Computed values

DFT (PBEsol) predicts that ScHfCuZn (F-43m) has an energy of formation of -0.19 eV per atom.

r2SCAN meta-GGA predicts that YOs2 (Fd-3m) has a density of 14.51 g/cm³, an energy above competing phases of 44 meV/atom, a cohesive energy of 7.07 eV/atom and a states at Fermi level of 1.05 per eV per atom.